Calculated properties

intermetallic Co3Cu3Al2 (R-3m)
functional: DFT-r2SCAN
density of states within about 0.2 eV of the Fermi energy: 0.640 states/eV per atom
spin polarization around the Fermi energy: -50.32 %
largest on-site spin moment: 1.758 μB

intermetallic CoPd (R-3m), uniaxial [0001] strain of -1%
functional: DFT-PBEsol
density of states within about 0.2 eV of the Fermi energy: 1.081 states/eV per atom
average Fermi velocity: 3.555 10⁵ m/s
spin polarization around the Fermi energy: -73.98 %
largest on-site spin moment: 1.904 μB
E_strained − E_unstrained: 1.435 meV atom⁻¹
uniaxial stress σ (positive in tension): -3.428 GPa
experiment: unstrained CoPd (phase not stated): ordered moment = 2 μB (for Co, neutron diffraction)

In (P6/mmm)
functional: RPBE+D3
density of states within about 0.2 eV of the Fermi energy: 0.588 states/eV per atom
average Fermi velocity: 12.49 10⁵ m/s

Zr2Si3C3Sn2 (P3m1), pressure: 2 GPa
functional: DFT-PBEsol
density of states within about 0.2 eV of the Fermi energy: 0.521 states/eV per atom

Li4Rh2ZnPb (R3m)
functional: DFT-PBE
density of states within about 0.2 eV of the Fermi energy: 0.317 states/eV per atom

ZrAl (Pm-3m)
functional: DFT-PBE
density of states within about 0.2 eV of the Fermi energy: 1.140 states/eV per atom
average Fermi velocity: 3.425 10⁵ m/s

NbReS2Se2 (R3m)
functional: optB88-vdW
density of states within about 0.2 eV of the Fermi energy: 0.686 states/eV per atom

ordered Ta0.5Nb0.5Ru3 (P4/mmm), (001) in-plane biaxial strain of +0.8%
functional: DFT (LDA)
density of states within about 0.2 eV of the Fermi energy: 1.119 states/eV per atom
average in-plane stress (tensile positive): 3.045 GPa

intermetallic TlInBi2 (P4/mmm)
functional: DFT-PBEsol
density of states within about 0.2 eV of the Fermi energy: 0.557 states/eV per atom

hafnium niobium nitride Hf2NbN3 (I4/mmm), uniaxial [001] strain of -2.4%
functional: DFT-PBEsol
density of states within about 0.2 eV of the Fermi energy: 0.349 states/eV per atom
E_strained − E_unstrained: 13.18 meV atom⁻¹
uniaxial stress σ (positive in tension): -16.59 GPa

intermetallic Ni2CuAl3 (Pm), (100) in-plane biaxial strain of +0.75%
functional: DFT-PBEsol
density of states within about 0.2 eV of the Fermi energy: 0.409 states/eV per atom
E_strained − E_unstrained: 0.595 meV atom⁻¹
average in-plane stress (tensile positive): 1.143 GPa

In2AlAsSb2 (P3m1), -1.6% biaxial strain in the (0001) plane
functional: r2SCAN+SOC
remark: doubtful
density of states within about 0.2 eV of the Fermi energy: 0.021 states/eV per atom

AuBNBr (P3m1)
functional: vdW-DF-cx
remark: doubtful
density of states within about 0.2 eV of the Fermi energy: 0.181 states/eV per atom

calcium cobalt nickel phosphide CaCoNiP2 (I-4m2), uniaxial [001] strain of +3.6%
functional: optB86b-vdW
density of states within about 0.2 eV of the Fermi energy: 0.722 states/eV per atom
spin polarization around the Fermi energy: -30.94 %
largest on-site spin moment: 0.602 μB

TaPbSe2 (P-6m2), -3% uniaxial strain along [11-20]
functional: DFT-PBE
density of states within about 0.2 eV of the Fermi energy: 0.403 states/eV per atom
average Fermi velocity: 5.123 10⁵ m/s

Hf5C2Ge2Sn (R3m)
functional: rSCAN
density of states within about 0.2 eV of the Fermi energy: 0.448 states/eV per atom

Hf4CN (I-4m2)
functional: WC
density of states within about 0.2 eV of the Fermi energy: 0.393 states/eV per atom

AlB3N3As (Pmm2)
functional: DFT (LDA)
remark: doubtful: the k-mesh, or the interpolation on it, may be too coarse
density of states within about 0.2 eV of the Fermi energy: 0.105 states/eV per atom

Ti2CN (R-3m), (0001) in-plane biaxial strain of +1%
functional: WC
density of states within about 0.2 eV of the Fermi energy: 0.336 states/eV per atom
average Fermi velocity: 5.856 10⁵ m/s

hexagonal close-packed metallic silver, starting from hexagonal close packing
functional: DFT-PBEsol
density of states within about 0.2 eV of the Fermi energy: 0.290 states/eV per atom
average Fermi velocity: 12.89 10⁵ m/s
G_H: 35.43 GPa
Hill Young's modulus E_H: 96.53 GPa
E − E_fcc: 4.09 meV atom⁻¹
Poisson's ratio (Voigt–Reuss–Hill average): 0.362
experiment: Ag (Fm-3m): Young's modulus = 78 GPa, Poisson's ratio = 0.367 (293 K, isotropic aggregate); Ag (fcc, Fm-3m): shear modulus = 30.3 GPa

ordered Sn0.5Ge0.5 (R3m), +3% biaxial strain in (0001), no Poisson relaxation
functional: RPBE
density of states within about 0.2 eV of the Fermi energy: 0.167 states/eV per atom

NiCu5 (C2/m), +2% biaxial strain in the (001) plane, other dimensions held
functional: WC
density of states within about 0.2 eV of the Fermi energy: 0.435 states/eV per atom

hafnium niobium titanium silicide HfNbTi2Si4 (Pmmm), pressure: 2.5 GPa
functional: vdW-DF-cx
density of states within about 0.2 eV of the Fermi energy: 0.558 states/eV per atom

NbSSe (P-3m1)
functional: DFT (LDA)
density of states within about 0.2 eV of the Fermi energy: 0.893 states/eV per atom

intermetallic TiW3 (R-3m)
functional: PW91
density of states within about 0.2 eV of the Fermi energy: 0.861 states/eV per atom
average Fermi velocity: 4.815 10⁵ m/s

ZrPtSb2Cl2 (P2/m)
functional: DFT-PBE
remark: doubtful
density of states within about 0.2 eV of the Fermi energy: 0.348 states/eV per atom

hafnium niobium oxide Hf2NbO6 (P-3m1)
functional: RPBE
density of states within about 0.2 eV of the Fermi energy: 0.685 states/eV per atom

WN (tungsten mononitride) (P63/mmc)
functional: DFT-PBEsol
density of states within about 0.2 eV of the Fermi energy: 0.385 states/eV per atom
average Fermi velocity: 8.318 10⁵ m/s
G_H: 251.2 GPa
Hill Young's modulus E_H: 625.7 GPa
E − E_WZ: -180.7 meV atom⁻¹
experiment: WN (phase not stated): Young's modulus = 390 GPa (single crystal)

tantalum niobium vanadium nitride TaNb3VN5 (Cm), -3.6% biaxial strain in (001), no Poisson relaxation
functional: DFT-PBE
density of states within about 0.2 eV of the Fermi energy: 0.136 states/eV per atom

ZrAs (zirconium monoarsenide) (Fm-3m)
functional: DFT-PBEsol
density of states within about 0.2 eV of the Fermi energy: 0.495 states/eV per atom
average Fermi velocity: 7.373 10⁵ m/s

TiAl (titanium monoaluminide) (P4/nmm), -1.5% strain along the [100] axis, no transverse cell relaxation
functional: rSCAN
density of states within about 0.2 eV of the Fermi energy: 0.881 states/eV per atom
E_strained − E_unstrained: 2.660 meV atom⁻¹
uniaxial stress σ (positive in tension): -3.455 GPa

Zr2SSe3 (P3m1)
functional: DFT-PBE
remark: doubtful
density of states within about 0.2 eV of the Fermi energy: 0.201 states/eV per atom